First-principles data

Within DFT (PBEsol), Hf-site Cd in Ni2HfSi2 (space group I4/mmm, tetragonal) (1 in 5) is found to have a density of states N(E) averaged over approximately EF ± 0.4 eV of 0.519 states/eV per atom.

A neutral missing Bi atom in BiPt6Mg (space group P4/mmm, tetragonal) (32-atom cell) was studied in hybrid DFT (HSE06), where its density of states N(E) averaged over approximately EF ± 0.4 eV equals 0.560 states/eV per atom.

Bi substituting for Sn in Ba4CaAl5Sn (space group P-6m2) (1 in 4) was studied in DFT (PBEsol), where its density of states N(E) averaged over approximately EF ± 0.4 eV equals 0.383 states/eV per atom.

Within DFT (PBEsol), neutral antisite Si on the Ba sublattice in trigonal barium silicide (space group P-3m1, trigonal) (27-atom cell) is found to have a density of states N(E) averaged over approximately EF ± 0.4 eV of 0.375 states/eV per atom.

A neutral missing Si atom in Y3Si2 (space group P4/mbm, tetragonal) (30-atom cell) was studied in mBEEF, where its density of states N(E) averaged over approximately EF ± 0.4 eV equals 0.774 states/eV per atom.

Within r2SCAN+SOC, PdLaMgSi2 (space group I-4m2, tetragonal) is found to have a density of states N(E) averaged over approximately EF ± 0.4 eV of 0.253 states/eV per atom.

Cu6AgPt (space group P4/mmm, tetragonal) was studied in hybrid DFT (HSE06), where its density of states N(E) averaged over approximately EF ± 0.4 eV equals 0.180 states/eV per atom.

Within DFT (PBEsol), a neutral He interstitial in Pd7Ag (space group Fm-3m) (32-atom cell) is found to have a density of states N(E) averaged over approximately EF ± 0.4 eV of 1.329 states/eV per atom.

Within SCAN+rVV10, Cu3AsSe4 (space group Pmn21, orthorhombic) is found to have a density of states N(E) averaged over approximately EF ± 0.4 eV of 0.295 states/eV per atom.

Within v2-sregTM, Ta2Ti4C5 (space group C2/m, monoclinic) is found to have a density of states N(E) averaged over approximately EF ± 0.4 eV of 0.324 states/eV per atom.

A neutral missing Cu atom in Al4CuTi5 (space group P4/mmm, tetragonal) (40-atom cell) was studied in GAM, where its density of states N(E) averaged over approximately EF ± 0.4 eV equals 0.982 states/eV per atom.

Within DFT (PBEsol), NbWMn4 (space group P-3m1) is found to have a density of states N(E) averaged over approximately EF ± 0.4 eV of 1.369 states/eV per atom, a polycrystalline shear modulus in the Voigt-Reuss-Hill approximation of 101.5 GPa, a Young's modulus (Voigt–Reuss–Hill average) of 273.1 GPa, a single-crystal elastic constant C11 of 436.3 GPa, a single-crystal elastic constant C12 of 239.5 GPa and a single-crystal elastic constant C13 of 210.6 GPa.

A neutral missing La atom in In2Ni4LaCa (space group Pmm2, orthorhombic) (32-atom cell) was studied in BEEF-vdW, where its density of states N(E) averaged over approximately EF ± 0.4 eV equals 0.806 states/eV per atom.

In4SbTe3 (space group I4/mmm, tetragonal) was studied in WC, where its density of states N(E) averaged over approximately EF ± 0.4 eV equals 0.357 states/eV per atom.

Neutral antisite Sn on the Pd sublattice (site 1 of 3) in Sn2CuNiPd4 (space group Pmmm, orthorhombic) (32-atom cell) was studied in vdW-DF2, where its density of states N(E) averaged over approximately EF ± 0.4 eV equals 0.487 states/eV per atom.

Within DFT (r2SCAN), Ge10SiC (space group Cm, monoclinic) is found to have a density of states N(E) averaged over approximately EF ± 0.4 eV of 0.078 states/eV per atom.